Compound, Symmetry, System, Theory, Remark, Result, experiment
SnSi3, #6, -, LDA, -, N(E) within ~0.4 eV of E_F 0.122 states/eV per atom, -
Al2Ga2La, #139, "La-site Lu, 1 of 9 replaced", r2SCAN, -, substitutional energy 1.3 eV, -
SnPdAuAg, #216, "(110) face, 13.8 Å thick layer", r2SCAN, -, average nearest-neighbor distance 2.794 Å; separation of the film's two opposite outermost atomic planes 12.27 Å; minimum interatomic distance 2.738 Å, -
BaAu2GeSn, #129, "neutral Ge monovacancy, 30-atom supercell, elemental reference states", PET-OMAD-S (machine-learned potential), -, defect formation enthalpy ΔH_f 1.4 eV, -
Zn6Hg3CdS10, #6, -, HSE06, -, calculated band gap E_g 1.8 eV, -
diaspore-type HGaO2, -, "(010) face, 5.9 Å thick layer", HSE12, -, calculated minimum vertical band gap 5.301 eV, "HGaO2 (α, Pnma): optical gap 5.27 eV (direct allowed transition, sol-gel dip-coated film on quartz, UV-VIS absorption)"
Sc3NO3, #11, "(010) face, 7.8 Å thick layer", LDA, doubtful: it includes the strain energy of another functional's geometry, surface energy σ 2.2 J m-2, -
Pb4SSe2Te, #10, "neutral Se-on-S antisite defect, 32-atom supercell, elemental reference states", SevenNet-0 (machine-learned potential), -, defect formation enthalpy ΔH_f -0.2 eV, -
Ge3SiC4, P-6m2, "neutral Ge vacancy (site 1 of 2), 32-atom cell", LDA, "doubtful: the moment doesn't fit the electron count, so bands are partly filled on this k-mesh", total magnetic moment per cell 1.798 Bohr magnetons; maximum local spin moment 0.160 Bohr magnetons, -
Ga3In2AsSb4, #44, "(010) face, 8.8 Å thick layer", SevenNet-l3i5 (machine-learned potential), -, surface energy σ 0.4 J m-2, -
ZnNi2Mn, #139, "(100) face, 3.7 Å thick layer", PBEsol, -, calculated band gap E_g 0.0 eV, -
molybdenum phosphide, #109, "(110) face, 4.5 Å thick layer", HSE06, doubtful: it includes the strain energy of another functional's geometry, surface energy σ 2.2 J m-2, -